orthorhombic antipolar ZrO2 (space group No. 61, Pbca) containing calcium on 3.12% of its cation sites and charge-balancing oxygen vacancies on 1.56% of its O sites, stress-free, Zr31CaO63 SQS supercell, one configuration by r²SCAN+rVV10 (remark: not checked against measurements) → computed band gap (counting any defect levels) 4.07 eV
t-ZrO2:Er (P42/nmc) with 12.5% Er on the cation sublattice and 3.12% charge-compensating V_O on the O sublattice, stress-free, Zr28Er4O62 SQS supercell, one configuration by DFT-LDA (remark: not checked against measurements; 4f levels left out) → computed band gap (counting any defect levels) 3.86 eV
Nb-doped polar orthorhombic (Pca2_1) ZrO2 with Nb on 12.5% of the cation sites and compensating vacancies on 3.12% of the cation sites, stress-free, Zr27Nb4O64 SQS supercell, one configuration by r²SCAN+rVV10 (remark: not checked against measurements) → computed band gap (counting any defect levels) 3.38 eV
Mg,O-codoped wurtzite AlN with 4.17% of the cation sites occupied by Mg and 4.17% of the anion sites by O, stress-free, Al46Mg2N46O2 SQS supercell, one configuration by r2SCAN meta-GGA (remark: the same calculation in HSE06 missed its lab check) → computed band gap (counting any defect levels) 4.59 eV
tetragonal (P42/nmc) Hf0.75Zr0.25O2 with La on 12.5% of the cation sites and compensating vacancies on 3.12% of the O sites, stress-free, one quasi-random Hf21Zr7La4O62 cell by HSE06 hybrid DFT (remark: not checked against measurements; the tetragonal cell is distorted, and is tetragonal only on average; nearer to cubic than to tetragonal) → computed band gap (counting any defect levels) 5.69 eV
Ga-doped rutile TiO2 with 2 Ga replacing Ti and 1 O vacancy per 24 formula units, lowest arrangement found, stress-free, space group Amm2 by DD-PBE0 on r²SCAN+rVV10 geometries (remark: not checked against measurements) → computed band gap 3.14 eV
vdW stack of 4 WSe2 monolayers in an AbA/BcB/CbC/AcA arrangement, stacking order: bottom → top, anions: uppercase by rev-vdW-DF2 (remark: not checked against measurements) → computed band gap 1.08 eV
scandium-doped wurtzite GaN (41.7% of cation sites), (0001)-oriented film at +3% biaxial strain, single Ga28Sc20N48 special quasirandom structure by r²SCAN+rVV10 (remark: the same calculation in HSE06 missed its lab check) → computed band gap (counting any defect levels) 2.50 eV
Zn and Si co-doped wurtzite AlN (16.7% and 16.7% of cation sites, respectively), stress-free, Al32Zn8Si8N48 SQS supercell, one configuration by GGA-PBEsol (remark: the same calculation in HSE06 missed its lab check) → computed band gap (counting any defect levels) 2.51 eV
La+W co-substituted ZrO2 with the tetragonal P42/nmc structure (cation-site fractions: 6.25% La, 3.12% W), stress-free, Zr29La2WO64 SQS supercell, one configuration by HSE06 hybrid DFT (remark: not checked against measurements) → computed band gap (counting any defect levels) 4.63 eV
Sr3Ti2O7:K,Ta (RP structure, 2 K_Sr and 2 Ta_Ti per 2 f.u.), relaxed to zero stress, lowest-energy configuration sampled, SG C2 by HSE06 on r²SCAN+rVV10 geometries (remark: not checked against measurements) → computed band gap 3.68 eV
180° domain wall of (100) orientation in HfO2 in its polar orthorhombic Pca2_1 structure, with the tetragonal pattern kept and the polar layers shifted by half a cell by r²SCAN+rVV10 (remark: not checked against measurements) → computed band gap (of a single domain, on the supercell's k-mesh) 4.98 eV, computed band gap (with the walls, on the supercell's k-mesh) 4.94 eV, valence band edge relative to a single domain's 0.01 eV, conduction band edge relative to a single domain's -0.02 eV
P21/c Hf0.5Zr0.5O2 with 3.12% of the cations replaced by Ce, stress-free, Zr16Hf15CeO64 SQS supercell, one configuration by r2SCAN meta-GGA (remark: not checked against measurements) → computed band gap (counting any defect levels) 2.44 eV
rutile TiO2 with 1 Al for Ti and 1 Ta for Ti in 8 formula units, lowest arrangement found, (110) film at +2% biaxial strain, space group P1 by HSE06 on r²SCAN+rVV10 geometries (remark: not checked against measurements; for one orientation of the dopants) → computed band gap 3.54 eV
wurtzite-type GaN containing Zr at 6.25% of cation sites and charge-balancing cation vacancies at 2.08% of cation sites, stress-free, Ga44Zr3N48 SQS supercell, one configuration by HSE06 on r²SCAN+rVV10 geometries (remark: this method missed its lab check) → computed band gap (counting any defect levels) 2.26 eV
t-ZrO2:Mg (P42/nmc) with 6.25% Mg on the cation sublattice and 3.12% charge-compensating V_O on the O sublattice, stress-free, Zr30Mg2O62 SQS supercell, one configuration by HSE06 on r²SCAN+rVV10 geometries (remark: not checked against measurements) → computed band gap (counting any defect levels) 5.65 eV